Calculated properties

Within GGA-PBEsol, RuCr2 in Fd-3m (at 1.5 GPa) is found to have a near-Fermi-level density of states (DOS, window half-width ≈ 0.2 eV) of 0.760 states/eV per atom.

VB3 in R-3m was studied in GGA-PBEsol, where its formation energy per atom equals -0.54 eV per atom.

LuAsO3 in R3m was studied in r²SCAN, where its second-order elastic constant C33 equals 75.85 GPa, its second-order elastic constant C44 equals 21.65 GPa, its νH equals 0.360, its longitudinal sound speed in the polycrystalline material equals 4.412 km s⁻¹, its transverse elastic wave velocity in the polycrystal equals 2.064 km s⁻¹ and its θD from the mean sound velocity equals 272.0 K.

D023 Pd3Mn in I4/mmm (+2% equibiaxial strain in (100), other strain components zero) was studied in r²SCAN, where its nearest-neighbor distance averaged over all atoms equals 2.786 angstrom, its minimum first-shell coordination distance d_min of Mn equals 2.775 angstrom and its longest Mn–neighbour distance in the first coordination sphere equals 2.841 angstrom.

Within PET-OMat-S (machine-learned potential), Al3Sc2BN6 in R3 is found to have an isotropic shear modulus μ (Hill approximation) of 88.73 GPa, an E_VRH of 228.4 GPa, a second-order elastic constant C11 of 305.5 GPa, a second-order elastic constant C12 of 130.8 GPa, a second-order elastic constant C13 of 123.2 GPa and a second-order elastic constant C33 of 252.9 GPa.

Within r²SCAN, ZnBeSeTe in Pmm2 (-3% equibiaxial strain in (010), other strain components zero) (remark: without LO-TO splitting) is found to have a highest optical phonon frequency at Γ of 512 1/cm.

CdPo in F-43m was studied in GGA-PBEsol, where its formation energy per atom equals -0.18 eV per atom.

BiCsS2 in R3m was studied in HSE06, where its theoretical minimum direct band gap equals 2.264 eV, its hole eff. mass (directional harmonic avg.) equals 1.524 mₑ, its isotropic shear modulus μ (Hill approximation) equals 20.75 GPa, its E_VRH equals 52.88 GPa, its second-order elastic constant C11 equals 67.57 GPa and its second-order elastic constant C12 equals 24.68 GPa. In experiments on BiCsS2 (β, CsSbS2 type, P21/c), the band gap is 1.43 eV.

Sn3Ti3ZrHf2 in Amm2 was studied in GGA-PBEsol, where its V/N equals 20.0 A^3/atom.

Within r²SCAN, Sn4Mg2CN in P-3m1 is found to have a formation energy per atom of 0.50 eV per atom.

CoV11 in Immm was studied in HSE06, where its formation energy per atom equals -0.03 eV per atom.

Cu5CoPt4 in C2/m was studied in GGA-PBEsol, where its magnetization M equals 0.26 μB per atom.